DFT results

| crystal | case | functional | remark | result |
|---|---|---|---|---|
| extra Sr atom in OSG (SiCOH) with a CH3:Si ratio of 1:3 | charge state 0, averaged over the lowest-energy site in each cell | DFT-r2SCAN | the glass is a bond-switching model | electrons lost by Sr according to Bader charge analysis 1.69 e; N↑ − N↓ 0.0 μ_B |
| antiferrodistortive SrTiO$_{3}$ | Sc$_{\mathrm{Ti}}$ center, charge -1, atom: Sr with 12 O at 2.59 to 2.95 Å, 3.4 Å from the defect | DFT-r2SCAN | - | ground-state Bader charge of Sr 1.62 e; Sr Bader charge variation ΔQ with respect to the perfect lattice -0.01 e |